Calculated properties

formula, theory, remark, result
reaction Mo(cyclo[C(CH2)CHCHCHCHCH])(PhMe)* → Mo(PhMe)* + cyclo[C(CH2)CHCHCHCHCH]* on Mo(110), harmonic transition-state theory on r²SCAN+rVV10//rev-vdW-DF2, "the same calculation in rev-vdW-DF2 missed its lab check on barriers; the saddle has no imaginary mode on a rigid slab; the barrier may be far too high, as the path may not begin at the reactant's lowest pose", log10 of the forward rate constant in s⁻¹ at 200 °C -3.6; log10 of the forward rate constant in s⁻¹ at 300 °C -0.5; log10 of the forward rate constant in s⁻¹ at 400 °C 1.6; log10 of the reverse reaction rate per site in s⁻¹ at unit coverages and 300 °C -5.5
surface step RuF* + H* → Ru* + HF* over Al-terminated RuAl(100), harmonic transition-state theory on rev-vdW-DF2, this method missed its lab check on barriers; an earlier saddle may be higher, "log10 k_fwd (s⁻¹ per site, unit coverages) at 200 °C -0.9; log10 k_fwd (s⁻¹ per site, unit coverages) at 300 °C 1.5; log10 k_fwd (s⁻¹ per site, unit coverages) at 400 °C 3.1; log10 of the reverse reaction rate per site in s⁻¹ at unit coverages and 300 °C 11.1"
splitting of CH3OH* into co-products CH3* and OH* on the (110) face of tungsten, harmonic transition-state theory on optB88-vdW//rev-vdW-DF2, the same calculation in rev-vdW-DF2 missed its lab check on barriers; a structure isn't fully relaxed, log10 of the forward rate constant in s⁻¹ at 200 °C 4.1; log10 of the forward rate constant in s⁻¹ at 300 °C 5.8; log10 of the forward rate constant in s⁻¹ at 400 °C 7.0; log10 of the reverse reaction rate per site in s⁻¹ at unit coverages and 300 °C -9.5; log10 of the reactive uptake coefficient per gas-surface collision at T = 300 °C -2.7
CH3C(N)NC(CH2)O(ads) → CH3C(N)NCCH2(ads) + O(ads) on the Cu(111) surface, harmonic transition-state theory on optB88-vdW//rev-vdW-DF2, the same calculation in rev-vdW-DF2 missed its lab check on barriers, log10 of the forward rate constant in s⁻¹ at 200 °C -0.7; log10 of the forward rate constant in s⁻¹ at 300 °C 1.8; log10 of the forward rate constant in s⁻¹ at 400 °C 3.5; log10 of the reverse reaction rate per site in s⁻¹ at unit coverages and 300 °C 10.0
splitting of IrCl(CO)* into co-products IrCl* and CO* on the (111) face of iridium, harmonic transition-state theory on optB88-vdW//rev-vdW-DF2, the same calculation in rev-vdW-DF2 missed its lab check on barriers, log10 of the forward rate constant in s⁻¹ at 200 °C 9.4; log10 of the forward rate constant in s⁻¹ at 300 °C 10.1; log10 of the forward rate constant in s⁻¹ at 400 °C 10.6; log10 of the reverse reaction rate per site in s⁻¹ at unit coverages and 300 °C 6.8
reaction Rh(CH2CHCHCH2)(Cp)* + O* → Rh(CH2CHCCH2)(Cp)* + OH* on Rh(111), harmonic transition-state theory on r²SCAN+rVV10//rev-vdW-DF2, the same calculation in rev-vdW-DF2 missed its lab check on barriers; the slab's lower magnetic state isn't used, "log10 k_fwd (s⁻¹ per site, unit coverages) at 200 °C -4.0; log10 k_fwd (s⁻¹ per site, unit coverages) at 300 °C -1.2; log10 k_fwd (s⁻¹ per site, unit coverages) at 400 °C 0.9; log10 of the reverse reaction rate per site in s⁻¹ at unit coverages and 300 °C -4.6"
CH2C(O)CHCCHC(ads) → CHC(O)CHCCHC(ads) + H(ads) on the Ru(0001) surface, harmonic transition-state theory on RPBE//rev-vdW-DF2, -, log10 of the forward rate constant in s⁻¹ at 200 °C 4.9; log10 of the forward rate constant in s⁻¹ at 300 °C 6.3; log10 of the forward rate constant in s⁻¹ at 400 °C 7.4; log10 of the reverse reaction rate per site in s⁻¹ at unit coverages and 300 °C 8.3
reaction Mo(N(CH3)2)(NH2)* → Mo(HN(CH3)2)(NH)* on Mo/N-terminated β-Mo2N(001), harmonic transition-state theory on r²SCAN+rVV10//rev-vdW-DF2, the same calculation in rev-vdW-DF2 missed its lab check on barriers, log10 of the forward rate constant in s⁻¹ at 200 °C -6.9; log10 of the forward rate constant in s⁻¹ at 300 °C -3.2; log10 of the forward rate constant in s⁻¹ at 400 °C -0.6; log10 of the reverse rate constant in s⁻¹ at 300 °C 4.4
surface reaction Pt(CH2CHCH2)2* → Pt(CH2CHCH2)(CH2CHCH)* + H* on the Si-terminated PtSi(011) surface (axes b < a < c), harmonic transition-state theory on RPBE//rev-vdW-DF2, "the barrier may be too low, as DFT didn't follow the whole path", log10 of the forward rate constant in s⁻¹ at 200 °C 3.9; log10 of the forward rate constant in s⁻¹ at 300 °C 5.4; log10 of the forward rate constant in s⁻¹ at 400 °C 6.4; log10 of the reverse reaction rate per site in s⁻¹ at unit coverages and 300 °C 3.6; log10 of the reactive uptake coefficient per gas-surface collision at T = 300 °C 0.0
CH3C(CH)CH3(ads) → CH3C(C)CH3(ads) + H(ads) on the Ni(111) surface, harmonic transition-state theory on RPBE//rev-vdW-DF2, -, log10 of the forward rate constant in s⁻¹ at 200 °C 11.4; log10 of the forward rate constant in s⁻¹ at 300 °C 11.8; log10 of the forward rate constant in s⁻¹ at 400 °C 12.0; log10 of the reverse reaction rate per site in s⁻¹ at unit coverages and 300 °C 6.8
bond-breaking step that turns adsorbed CH3N into adsorbed CH2N plus hydrogen adatom on Al/Sc-terminated Al3Sc(111), harmonic transition-state theory on RPBE//rev-vdW-DF2, -, log10 of the forward rate constant in s⁻¹ at 200 °C 3.6; log10 of the forward rate constant in s⁻¹ at 300 °C 5.3; log10 of the forward rate constant in s⁻¹ at 400 °C 6.4; log10 of the reverse reaction rate per site in s⁻¹ at unit coverages and 300 °C 10.1
the reaction CH2NCH2* → CH2NCH* + H* on Al/Co-terminated CoAl(110), harmonic transition-state theory on rev-vdW-DF2, this method missed its lab check on barriers, log10 of the forward rate constant in s⁻¹ at 200 °C 8.7; log10 of the forward rate constant in s⁻¹ at 300 °C 9.5; log10 of the forward rate constant in s⁻¹ at 400 °C 10.0; log10 of the reverse reaction rate per site in s⁻¹ at unit coverages and 300 °C 6.3